{"compound": "atomic F adsorbed as a layer on the Sc-terminated (010) face of ScSi", "system": "axes c < a < b, 10.3 F atoms/nm²", "method": "RPBE on rescaled rev-vdW-DF2 geometries", "remark": "the same calculation in rev-vdW-DF2 missed its lab check on pure metals", "mean adsorption energy per adsorbed F atom with respect to gaseous HF minus 0.5 H2, negative = exothermic [eV]": -1.73}